First-principles data

Formula & Symmetry & System & Method & Remark & Result \\
\hline
In$_2$AuNi$_2$ & #156 & - & GGA-PBEsol & - & density of states within about 0.4 eV of the Fermi energy 0.567 states/eV per atom \\
FeCo3Al4 & P4/mmm & Pd substituting for Co (site 2 of 2), 1 in 12 & mBEEF & doubtful & density of states within about 0.4 eV of the Fermi energy 0.376 states/eV per atom; spin polarisation of the electronic states near the Fermi level -9.43 %; total spin magnetic moment of the cell 0.963 μB; largest atomic spin magnetic moment 0.883 μB \\
hexagonal Nb$_5$Si$_3$ & - & - & HISS & - & density of states within about 0.4 eV of the Fermi energy 0.465 states/eV per atom \\
WTaSe$_3$Te & #44 & - & r2SCAN+rVV10 & - & density of states within about 0.4 eV of the Fermi energy 0.429 states/eV per atom \\
SnAg$_3$Se$_3$ & #148 & gallium at the tin position (GaSn), 1 in 4 & GGA-PBEsol & - & density of states within about 0.4 eV of the Fermi energy 0.281 states/eV per atom \\
BaAuIn3 & I4mm & - & HLE17 & - & density of states within about 0.4 eV of the Fermi energy 0.440 states/eV per atom \\
W$_5$V$_4$ & #139 & - & HSE & - & density of states within about 0.4 eV of the Fermi energy 0.689 states/eV per atom \\
rock-salt TiN & Fm-3m & Ga substituting for Ti, 1 in 16 & GGA-PBEsol & - & density of states within about 0.4 eV of the Fermi energy 0.371 states/eV per atom \\
ordered Pt$_3$Al$_{0.5}$In$_{0.5}$ & #225 & - & GGA-PBEsol & - & density of states within about 0.4 eV of the Fermi energy 0.625 states/eV per atom; Voigt–Reuss–Hill shear modulus 90.94 GPa; Hill Young's modulus E$_H$ 242.3 GPa; elastic stiffness coefficient c$_{11}$ 330.8 GPa; elastic stiffness coefficient c$_{12}$ 195.1 GPa; elastic stiffness coefficient c$_{44}$ 110.7 GPa \\
Ni$_5$Ir$_5$La$_2$ & #47 & copper at the iridium position (CuIr) (next to 4 Ir and 4 Ni), 1 in 10 & HSE & - & density of states within about 0.4 eV of the Fermi energy 0.557 states/eV per atom \\
ordered W$_{0.5}$Mo$_{0.5}$STe & #11 & - & HSE06+D3(BJ) & - & density of states within about 0.4 eV of the Fermi energy 0.205 states/eV per atom \\
Al$_7$Ag$_2$Y$_3$ & #12 & zinc at the aluminum position (ZnAl) (6-fold site), 1 in 21 & r²SCAN & - & density of states within about 0.4 eV of the Fermi energy 0.363 states/eV per atom \\
Ag$_3$Ni$_2$La & #191 & - & r²SCAN & - & density of states within about 0.4 eV of the Fermi energy 0.497 states/eV per atom \\
Pt$_2$RuNb & #123 & neutral antisite niobium on the ruthenium sublattice (NbRu), 32-atom cell & r²SCAN & - & density of states within about 0.4 eV of the Fermi energy 0.598 states/eV per atom \\
NbW4AlN6 & P3m1 & neutral N vacancy (site 2 of 6), 48-atom cell & HISS & - & density of states within about 0.4 eV of the Fermi energy 0.396 states/eV per atom \\
PdPt$_8$Ca$_2$Sr & #12 & - & optB88-vdW & - & density of states within about 0.4 eV of the Fermi energy 0.612 states/eV per atom \\
HfZrNb2S8 & C2/m & - & r2SCAN+D3(BJ) & - & density of states within about 0.4 eV of the Fermi energy 0.352 states/eV per atom \\
Mn2AlSi & P4/mmm & - & HSE & - & density of states within about 0.4 eV of the Fermi energy 0.403 states/eV per atom; spin polarisation of the electronic states near the Fermi level -41.69 %; largest atomic spin magnetic moment 3.042 μB \\
In$_2$Ag$_3$Au$_8$ & #65 & - & r2SCAN+SOC & - & density of states within about 0.4 eV of the Fermi energy 0.300 states/eV per atom \\
La3Pt4 & R-3 & Lu substituting for La, 1 in 12 & r2SCAN-L & - & density of states within about 0.4 eV of the Fermi energy 0.491 states/eV per atom \\
RuTaBaAs$_2$ & #119 & gallium at the arsenic position (GaAs), 1 in 10 & MS0 & - & density of states within about 0.4 eV of the Fermi energy 0.445 states/eV per atom \\
Sn$_2$CrHf$_6$ & #189 & - & rSCAN & - & density of states within about 0.4 eV of the Fermi energy 0.809 states/eV per atom \\
Sc$_2$Ba$_3$O$_7$ & #139 & - & LDA & - & density of states within about 0.4 eV of the Fermi energy 0.950 states/eV per atom \\
IrBa$_2$O$_4$ & #139 & - & BEEF-vdW & - & density of states within about 0.4 eV of the Fermi energy 0.492 states/eV per atom \\
ZnTiSc$_2$N & #123 & - & GGA-PBEsol & - & density of states within about 0.4 eV of the Fermi energy 0.597 states/eV per atom \\
MnGa4 & Im-3m & Al substituting for Mn, 1 in 8 & r2SCAN+rVV10 & - & density of states within about 0.4 eV of the Fermi energy 0.327 states/eV per atom; spin polarisation of the electronic states near the Fermi level 3.17 %; largest atomic spin magnetic moment 2.051 μB \\
Cu$_8$Ni$_4$Y & #12 & neutral antisite nickel on the copper sublattice (NiCu) (14-fold site), 26-atom cell & GGA-PBEsol & - & density of states within about 0.4 eV of the Fermi energy 0.671 states/eV per atom \\
In$_2$FeTi$_6$ & #189 & hafnium at the titanium position (HfTi) (13-fold site), 1 in 18 & r2SCAN+SOC & - & density of states within about 0.4 eV of the Fermi energy 1.084 states/eV per atom \\
ScZr6N8 & Fm-3m & neutral N vacancy (5-fold site), 30-atom cell & r²SCAN & - & density of states within about 0.4 eV of the Fermi energy 0.189 states/eV per atom \\
cubic Laves phase Pt$_2$Pu & - & - & PBEsol+SOC & - & density of states within about 0.4 eV of the Fermi energy 1.917 states/eV per atom; largest atomic spin magnetic moment 4.702 μB; maximum absolute m$_{orb}$ over all atomic sites 2.622 μB \\
ZnNb$_3$ & #223 & neutral carbon interstitial (C$_{i}$), 32-atom cell & r2SCAN+SOC & - & density of states within about 0.4 eV of the Fermi energy 0.986 states/eV per atom \\
Cu13Zn3 & P-6m2 & - & r²SCAN & - & density of states within about 0.4 eV of the Fermi energy 0.272 states/eV per atom \\